Calculated properties

| Formula | Space group | Case | Functional | Remark | Result |
|---|---|---|---|---|---|
| clean Mo(110) surface | - | surface Mo atom (bonded to 10 Mo, and to O of the adsorbate; 0.1 Å above the adsorbate-free surface's top heavy atom) beside the adsorbed product of the step CoCp(CO)2 → Co(C5H5)(CO)* + CO*, θ = 0.89 nm⁻² | r2SCAN+rVV10 | the product may have lower forms | length of the shortest molybdenum–molybdenum bond 2.69 Å; maximum Mo–Mo bond length 3.18 Å; bond length between surface Mo and adsorbate O 2.35 Å |
| hydrolytic cleavage of the silicon–germanium bond of the SiGe model compound SiH2(OH)-Ge(GeH3)3 by H2O in an aqueous medium | - | microsolvated by 3 additional waters, in pure water, direct adduct-free channel | PBE0-D3(BJ)/SMD//B3LYP-D4 | this method missed its lab check; the change with temperature is unreliable; ωB97M-V's barriers for Ge and SiGe are far above those from measured etch rates | log10(k_Eyring/s⁻¹) per bond at 80 °C in pure water 1.8; log10(k_Eyring/s⁻¹) per bond at 160 °C in pure water 2.4 |
| amorphous In-Ga-Zn-O (In:Ga:Zn = 2:1:2) | - | O atom (neighbours Ga at 1.83 Å (which has 4 O), Ga at 1.86 Å (5 O), Zn at 2.11 Å (5 O); 3.39 Å from the defect) at an O vacancy (charge 0; the missing O was bonded to 2 In and 2 Zn; nearest metals In at 2.0 Å, In at 2.2 Å, Zn at 2.6 Å, Zn at 3.1 Å and In at 3.7 Å), smeared by 1 eV, energy axis anchored to the peak position measured for ZnO | LAK with a full core hole on r2SCAN geometries | such values missed their lab check; a learned potential made the glass; it may ionize in a larger cell | O K-edge onset energy (σ = 0.25 Mb) 532.43 eV; E_centroid (O K-edge XAS, 528–548 eV) 538.47 eV; energy of the 1st of 2 peaks in the oxygen K-edge X-ray absorption spectrum 534.7 eV; O K-edge XAS peak position (peak 2 of 2) 537.5 eV |
| 2-atom tantalum cluster supported on monolayer PtSe2 in the 1T phase | - | putative ground state, reactive adsorption included | DFT (PBEsol) | the same calculation in r2SCAN+rVV10 missed its lab check; an atom lies within the surface; it reacts with the surface, and a lower structure may well be missing | island binding energy per atom with respect to well-separated adatoms (> 0 if bound) 0.55 eV; energy per metal atom referenced to the bulk phase of the metal 0.50 eV; Eb/n relative to isolated gas-phase atoms (positive = bound) 8.43 eV |
| slab of Si(110) whose top-layer atoms are each capped with one H | - | etch step (*Si)(*SiH)2SiH + CF2(g) → (*Si)(*SiH)SiH-CF2-*SiH (CF2 inserting into the Si-Si chain bond), simulation cell of 1.25 nm² | r2SCAN+rVV10 | its k-points omit Γ, so the gap may be too wide | vacuum-referenced highest occupied eigenvalue of the slab prior to the step -5.31 eV; LUMO level of the slab before the etch step (E_vac = 0) -3.23 eV |
| indium phosphide (InP) | - | P_i, charge +2, spin 1/2, about C3v symmetry, nucleus: P with 3 P at 2.34 Å and 3 In at 2.91 Å, part of the defect and with the most spin | PBEsol on HSE06 geometries | this charge is never the stable one; the isotropic part lacks core polarization; in a test radical the isotropic part was over 25% off the all-electron value | isotropic component of the phosphorus-31 hyperfine tensor 381 MHz; b(³¹P) (A∥ = a + 2b) 160 MHz |
| the reactant complex of the gas-phase abstraction Rh(acac)(cod) + OH → Rh(CH3C(O)CHC(CH2)O)(cod) + H2O | - | doublet; acac: acetylacetonate, cod: 1,5-cyclooctadiene | ωB97X-D3(BJ) | - | C–H separation for the bond that undergoes scission in the reaction 1.10 Å; Mayer bond order for the carbon–hydrogen bond that undergoes cleavage in the reaction 0.95; r(O–H) for the bond made in the reaction 4.41 Å; Mayer bond order of the new O–H bond made by the reaction 0.00 |
| gas-phase reaction Pt(PF3)3 → Pt(PF3)2 + PF3 | - | - | PBE0-D3(BJ) | - | Pt-L bond length in the reactant (L = leaving ligand, bound through P) 2.209 Å; Wiberg-Mayer bond order to the leaving group (total) 0.63; relaxed force constant of the dissociating bond 213 N/m; net Bader charge on the leaving group in the reactant 0.11 e; vertical bond dissociation energy, electronic energy only 189 kJ mol⁻¹ |
| amorphous In-Zn oxide (In:Zn = 1:5) | - | O atom (bonded to 1 In and 3 Zn; 3.43 Å from the defect) at interstitial H (charge +1; as a hydroxyl; nearest metals Zn at 2.5 Å, Zn at 2.5 Å, Zn at 2.5 Å, Zn at 2.6 Å and Zn at 2.7 Å) | LAK on r2SCAN geometries | such values missed their lab check; a learned potential made the glass; the sign means little, as η is near 1 | oxygen-17 quadrupolar coupling C_Q 0.91 MHz |
| bare m-WO3(001) with adsorbed Mo(CO)6 | - | adsorbed as the whole molecule, 0.92 per square nanometre | rev-vdW-DF2//r2SCAN+rVV10 | not checked against measurements | electronic adsorption energy ΔE_ads, exothermic negative -0.63 eV |
| isolated slab of 3 cation layers cleaved from bulk rutile TiO2 (P42/mnm) along the (110) plane | - | uncovered surfaces | one-shot HSE06 on r2SCAN+rVV10 orbitals and geometries | not checked against measurements; one-shot gaps come out too wide in this compound; the k-mesh can miss a band edge | Eea averaged over the two sides 4.96 eV; computed VBM–CBM gap (counting any surface states) 3.44 eV |
| ruthenium–bismuth neutral-atom pair in isolation | - | lowest-energy electronic solution found, head-on encounter, energy as ECM | scalar-relativistic MP2 | not checked against measurements; lacks spin-orbit coupling, which matters here; less sure, as one determinant describes the pair poorly | minimum internuclear distance at a collision energy of 100 eV 1.268 Å |
| the bcc Mo(110) / 3 atomic planes of Ta-terminated rock-salt TaN(111) / bcc W(110) junction | - | listed from the bottom up, matched at 6:5:6 surface cells, strained by up to 1.1%, each crystal's close-packed rows turned from the last one's by 19° then 19° | LAK + Landauer transport | the same calculation in r2SCAN missed its lab check on sharp joins of pure metals; an idealized interface | specific resistance (resistance × area) 2.36 fΩ m²; mean reflection coefficient for electrons arriving from the bottom Mo layer 74.3 %; average probability that an electron coming from the upper W is reflected 60.0 %; Landauer–Büttiker conductance per unit area 0.2851 ×10¹⁵ S/m² |
| Pt | Fm-3m | Mn on Pt's site at the intrinsic stacking fault on (111) | PBEsol on r2SCAN geometries | not checked against measurements | segregation energy at the site closest to the fault plane (negative = bound) 0.011 eV; ΔE_seg (most favorable site near the fault, negative = segregation favored) -0.037 eV |
| CuCl* on Cu(111) | - | - | RPBE//rev-vdW-DF2 | the same calculation in rev-vdW-DF2 missed its lab check | adsorbate binding energy (negative = attractive) -1.68 eV; E_f [reference phases: Cu(s), HCl(g), H2(g)] -0.05 eV |
| InGaZnO4 (amorphous, quench rate = 270 K/ps) | - | O atom (neighbours Ga at 1.96 Å (which has 4 O), Zn at 2.04 Å (4 O), Zn at 2.05 Å (4 O), In at 2.12 Å (5 O); 2.32 Å from the defect) at an O vacancy (charge +2; the missing O was bonded to 2 In and 1 Zn; nearest metals Zn at 2.0 Å, In at 2.5 Å, In at 2.6 Å, Zn at 2.8 Å and Zn at 3.0 Å), smeared by 1 eV, energy axis anchored to the peak position measured for ZnO | r2SCAN with a full core hole | such values missed their lab check; a learned potential made the glass; includes a lasting rearrangement of the glass | O K-edge onset energy (σ = 0.25 Mb) 532.45 eV; E_centroid (O K-edge XAS, 528–548 eV) 538.10 eV; energy of the sole O K-edge XANES peak 537.4 eV |
| a free-standing (0001) film of 6 cation layers cut from wurtzite (P63mc) ZnO | - | 2×2 cell, with 2 × (Cl⁻ added on the positive face and H⁺ added on the negative face) per 36 Å² cell | r2SCAN on r2SCAN+rVV10 geometries | not checked against measurements; sensitive to the arrangement of H | vacuum level step across the film (positive-polarization side minus negative-polarization side) 2.45 eV |
| 2L WSi2N4 (parallel, AbBcBbA BcCaCcB) | - | anions in capital letters, lowest plane first, gate-doped equally from both sides, carrier distribution at 300 K, atoms not allowed to move, steps give the vacuum over the slab relative to that under it, both extrapolated to the plane equidistant from the topmost and bottommost atoms | rev-vdW-DF2 | the same calculation in r2SCAN+rVV10 missed its lab check | electrostatic potential step Δφ at a 2D electron density of 3×10¹³ cm⁻² 15.2 mV |
| Ti3AuH3 | Pm-3n | r2SCAN lattice parameters and atomic positions | DFT (PBEsol) | - | average Fermi velocity 3.48 ×10⁵ m/s |
| the reaction ZrCl2* + H* → ZrCl* + HCl* on Si-terminated ZrSi2(021) (axes c < a < b) | - | - | r2SCAN+rVV10//rev-vdW-DF2 | this method puts whole depositions too far uphill | reaction energy at infinite separation of the adsorbed species 2.22 eV |
| gas-phase dissociative electron attachment e⁻ + Ta(SiMe3)Cl4 → Ta(SiMe3)Cl3 + Cl⁻ | - | - | B2GP-PLYP-D3(BJ)//ωB97X-D3(BJ) | not checked against measurements | thermochemical onset at 0 K 0.50 eV |
| amorphous In-Ga-Zn oxide (In:Ga:Zn = 1:3:2) | - | Zn atom (bonded to 4 O at 1.90 to 2.06 Å), defect-free, quenched sample 5 | HSE06 on r2SCAN geometries | such values missed their lab check; a learned potential made the glass | ⁶⁷Zn C_Q -25.4 MHz |
| pseudomorphic Al0.25Ga0.75N on GaN(0001) | - | Ga atom (bonded to 4 N at 1.92 to 1.95 Å; 3.8 Å from the defect's centre; 4.2 Å into the GaN from the interface at the N face (000-1) of GaN) at interstitial H (charge -1; 5.5 Å into the GaN from the interface at the Ga face (0001) of GaN) in a stack | PBEsol ΔSCF on HSE06 geometries | atoms' shifts narrowly missed their lab check; one small model of the interface; the alloy is an ordered stand-in | Ga 2p binding energy shift with respect to the same atom without the defect -0.42 eV; Ga 2p chemical shift due to initial-state effects, relative to the same atom in the defect-free system -0.41 eV; Ga 2p ΔBE, final-state part (with defect minus without, same atom) -0.01 eV |
| surface reaction CH3N(CH)CH3_ads → CH3N(C)CH3_ads + H_ads on NiAl(110), Al/Ni termination | - | - | rev-vdW-DF2 | this method missed its lab check | intrinsic activation energy of the surface step, from the adsorbed reactant 0.79 eV |
| H-covered GaN(000-1) | - | reaction GaCH3(g) + H* → GaH(CH3)* (insertion in a surface bond) at a surface N atom, H on three top atoms in four, 1.05 nm² cell | r2SCAN+rVV10 | not checked against measurements | binding energy before reaction (negative if bound) -1.35 eV; reaction energy relative to the separated reactants -1.60 eV |
| an extra Mo atom in organosilicate glass (SiCOH) with CH2 as a quarter of its bridges | - | charge +1, mean over cells' lowest sites | r2SCAN meta-GGA | this method missed its lab check; the glass is a bond-switching model | shortest interatomic distance from Mo 1.85 Å |
| sinoite (disilicon dinitride oxide) | - | Sb_Si, charge 0, spin 1/2, about C1 symmetry, nucleus: O with 1 Si at 1.64 Å and 1 Sb at 1.98 Å, 1.98 Å from the atom with the most spin | HSE06 hybrid DFT | - | p-projected spin magnetization within the atom's PAW sphere 0.183 electrons |
| indium-doped SiGe (F-43m) with a dopant concentration of 7.3×10²⁰ atoms/cm³ (3.12% of the germanium replaced) | - | neutral dopants arranged periodically in an ordered alloy, fixed undoped r2SCAN cell, without spin-orbit interaction | LAK on r2SCAN geometries | not checked against measurements | energy shift upon doping of the lowest component of the split valence band maximum -0.784 eV; spectral weight in the lowest-energy level arising from valence band edge splitting 9 %; shift caused by doping in the second lowest of the levels split from the top of the valence band 0.171 eV; spectral weight carried by the second-lowest component of the split valence band maximum 89 % |
| SiCl3OC(CH3)(CHC(CH3)(O))(ads) → SiCl2OC(CH3)(CHC(CH3)(O))(ads) + Cl(ads) on CoSi2(111) (Si-terminated) | - | - | harmonic transition-state theory on rev-vdW-DF2 | this method missed its lab check on barriers; a lower, chelated state may have been missed | log10 of the rate constant of the forward reaction in s⁻¹ at 200 °C 1.8; log10 of the rate constant of the forward reaction in s⁻¹ at 300 °C 3.7; log10 of the rate constant of the forward reaction in s⁻¹ at 400 °C 5.0 |
| clean (100) surface of TiN | - | C atom (bonded to 2 H and 2 C; one of 2 alike) of intact adsorbed BuNH2, θ = 0.86 nm⁻² | r2SCAN ΔSCF on r2SCAN+rVV10 geometries | not checked against measurements | initial-state part of the C 1s shift (relative to C bonded to 2 H and 2 C in gaseous BuNH2, 1.52 and 1.52 Å from its heavy neighbours, after adding the adsorbate-free surface's work function) 0.66 eV |
| gaseous PFBr2 | - | name: dibromofluorophosphine | binary-encounter-Bethe (BEB) theory on Hartree-Fock orbitals with an ωB97M-V threshold | not checked against measurements | maximum total electron-impact ionization cross section 11.2 Å²; electron kinetic energy at the ionisation cross-section peak (E_peak) 70 eV |
| gallium arsenide (GaAs) | - | nearest-neighbor O_As–Si_As pair, charge 0, atom: Si with 4 Ga at 2.34 to 2.40 Å, part of the defect | r2SCAN ΔSCF | such values missed their lab check; one k-point can split like atoms by about 0.3 eV; the frozen core may make Si's shifts 10 to 20% too large | Si 2p core-level binding energy shift relative to substitutional Si on the Ga site in charge state +1 -2.61 eV; Si 2p initial-state CLS vs. Si_Ga (q = +1) -2.55 eV; Si 2p XPS shift due to final-state effects (referenced to silicon substituting for gallium in the +1 charge state) -0.06 eV |